{"compound": "Sn2IrMg8", "space_group": "Immm", "method": "r²SCAN", "Vzz(Sn) [×10²¹ V/m²]": 3.35, "EFG asymmetry parameter η at the Sn site": 0.96}